Computed values

Formula, Symmetry, Case, Method, Remark, Magnetization M [μB/atom]
tetragonal CoLaSb2, No. 129, "(101) surface, t_film = 11.9 Å", HSE03, -, 0.46
orthorhombic Ga4IrFeY2, No. 38, -, HISS, not the ground state, 0.35